displacement of 2 H₂O from aqueous [Fe(H₂O)₆]³⁺ by one C₂H₂O₂S²⁻ ion to form [Fe(C₂H₂O₂S)(H₂O)₄]⁺, ligand, in any protonation state: thioglycolate by r²SCAN-D4/SMD//B3LYP-D4 with 12 explicit outer waters (remark: the same calculation in ωB97M-V/SMD missed its lab check; the method's mean absolute error on like measurements is 1.9 log units; a ligand is largely a radical, so the oxidation state is only formal) => log stability constant (log₁₀ K) at 25 °C 18.7